ωB97M-V/SMD//B3LYP-D4 with 12 explicit outer waters predicts that [Y(H2O)8]³⁺ + H2PO4⁻ ⇌ [Y(H2PO4)(H2O)7]²⁺ + H2O in water (ligand, in any protonation state: phosphate) (remark: this method missed its lab check; the method's mean absolute error on like measurements is 1.8 log units) has a log10 of the binding constant at 25 °C of 2.6 and a standard Gibbs energy of reaction at 25 °C of -14.7 kJ/mol.
ωB97M-V/C-PCM//B3LYP-D4 with no outer waters gives the aqueous equilibrium [FeF2(H2O)4] + F⁻ ⇌ [FeF3(H2O)2]⁻ + 2 H2O (remark: the same calculation in ωB97M-V/SMD missed its lab check) a log10 of the binding constant at 25 °C of 7.3.
DLPNO-CCSD(T)/CBS//B3LYP-D4 plus ωB97M-V/SMD solvation with no outer waters gives the reaction [Ga(H2O)6]³⁺ + C4H5NO4²⁻ ⇌ [Ga(C4H5NO4)(H2O)3]⁺ + 3 H2O in aqueous solution (ligand, in any protonation state: L-aspartate) (remark: the same calculation in ωB97M-V/SMD missed its lab check; the method's mean absolute error on like measurements is 9.5 log units) a log10 of the binding constant at 25 °C of 37.2.
ωB97M-V/SMD//B3LYP-D4 with 12 explicit outer waters gives the aqueous complexation reaction [Mn(H2O)6]³⁺ + Cl⁻ = [MnCl(H2O)5]²⁺ + H2O (remark: this method missed its lab check; the method's mean absolute error on like measurements is 1.8 log units) a log10 of the binding constant at 25 °C of 1.0 and a standard Gibbs energy of reaction at 25 °C of -5.9 kJ/mol.
LC-ωPBE-D3(BJ)/SMD//B3LYP-D4 with no outer waters predicts that F⁻ coordination to aqueous [Mg(H2O)6]²⁺ forming [MgF(H2O)5]⁺ and releasing H2O (remark: the same calculation in ωB97M-V/SMD missed its lab check; the method's mean absolute error on like measurements is 8.8 log units) has a log10 of the binding constant at 25 °C of 13.1.
r2SCAN-D4/SMD//B3LYP-D4 with no outer waters predicts that the reaction [Cd(H2O)7]²⁺ + C6H5N3 ⇌ [Cd(C6H5N3)(H2O)5]²⁺ + 2 H2O in aqueous solution (ligand, in any protonation state: benzotriazole) (remark: the same calculation in ωB97M-V/SMD missed its lab check; the method's mean absolute error on like measurements is 8.8 log units) has a log10 of the binding constant at 25 °C of 0.1.
PBE0-D3(BJ)/SMD//B3LYP-D4 with no outer waters gives the reaction [CrCl2(H2O)4]⁺ + Cl⁻ ⇌ [CrCl3(H2O)3] + H2O in aqueous solution (remark: the same calculation in ωB97M-V/SMD missed its lab check; the method's mean absolute error on like measurements is 8.8 log units) a log10 of the binding constant at 25 °C of 8.8.
PBE0-D3(BJ)/SMD//B3LYP-D4 with no outer waters gives the aqueous equilibrium [Cu(C3H4N2)(H2O)5]²⁺ + C3H4N2 ⇌ [Cu(C3H4N2)2(H2O)4]²⁺ + H2O (ligand, in any protonation state: pyrazole) (remark: the same calculation in ωB97M-V/SMD missed its lab check; the method's mean absolute error on like measurements is 8.8 log units) a log10 of the binding constant at 25 °C of 4.1.
PBE0-D3(BJ)/SMD//B3LYP-D4 with 12 explicit outer waters gives the displacement of 2 H2O from [Pb(H2O)6]²⁺(aq) by NO3⁻(aq) to form [Pb(NO3)(H2O)4]⁺(aq) (ligand, in any protonation state: nitrate) (remark: the same calculation in ωB97M-V/SMD missed its lab check; the method's mean absolute error on like measurements is 2.2 log units) a log10 of the binding constant at 25 °C of -0.3.
PBE0-D3(BJ)/SMD//B3LYP-D4 with no outer waters gives the aqueous equilibrium [Ga(H2O)6]³⁺ + C2O4²⁻ ⇌ [Ga(C2O4)(H2O)4]⁺ + 2 H2O (ligand, in any protonation state: oxalate) (remark: the same calculation in ωB97M-V/SMD missed its lab check; the method's mean absolute error on like measurements is 8.8 log units) a log10 of the binding constant at 25 °C of 24.3.
DLPNO-CCSD(T)/CBS//B3LYP-D4 plus ωB97M-V/SMD solvation with no outer waters gives the reaction [Pd(H2O)4]²⁺ + C2H7NO ⇌ [Pd(C2H7NO)(H2O)2]²⁺ + 2 H2O in aqueous solution (ligand, in any protonation state: ethanolamine) (remark: the same calculation in ωB97M-V/SMD missed its lab check; the method's mean absolute error on like measurements is 9.5 log units) a log10 of the binding constant at 25 °C of 19.2.
ωB97M-V/SMD//B3LYP-D4 with no outer waters gives the displacement of 3 H2O from [Pb(H2O)6]²⁺(aq) by C5H7O2⁻(aq) to form [Pb(C5H7O2)(H2O)3]⁺(aq) (ligand, in any protonation state: acetylacetonate) (remark: this method missed its lab check; the method's mean absolute error on like measurements is 8.1 log units) a log10 of the binding constant at 25 °C of 13.8 and a standard Gibbs energy of reaction at 25 °C of -78.6 kJ/mol.
r2SCAN-D4/SMD//B3LYP-D4 with 12 explicit outer waters predicts that the ligand substitution reaction [In(NH3)5(H2O)]³⁺ + NH3 → [In(NH3)6]³⁺ + H2O in water (remark: the same calculation in ωB97M-V/SMD missed its lab check; the method's mean absolute error on like measurements is 1.9 log units) has a log10 of the binding constant at 25 °C of 1.3.
PBE0-D3(BJ)/SMD//B3LYP-D4 with no outer waters gives [Pd(H2O)4]²⁺ + CH2N5⁻ = [Pd(CH3N5)(OH)(H2O)2]⁺ + H2O (aqueous) (ligand, in any protonation state: 5-aminotetrazolate) (remark: the same calculation in ωB97M-V/SMD missed its lab check; the method's mean absolute error on like measurements is 8.8 log units) a log10 of the binding constant at 25 °C of 21.2.
ωB97M-V/SMD//B3LYP-D4 with 12 explicit outer waters gives the aqueous equilibrium [Ti(H2O)6]³⁺ + Cl⁻ ⇌ [TiCl(H2O)5]²⁺ + H2O (remark: this method missed its lab check; the method's mean absolute error on like measurements is 1.8 log units) a log10 of the binding constant at 25 °C of -1.9 and a standard Gibbs energy of reaction at 25 °C of 11.0 kJ/mol.
r2SCAN-D4/SMD//B3LYP-D4 with no outer waters gives the displacement of 2 H2O from [Cd(H2O)7]²⁺(aq) by NO3⁻(aq) to form [Cd(NO3)(H2O)5]⁺(aq) (ligand, in any protonation state: nitrate) (remark: the same calculation in ωB97M-V/SMD missed its lab check; the method's mean absolute error on like measurements is 8.8 log units) a log10 of the binding constant at 25 °C of 3.5.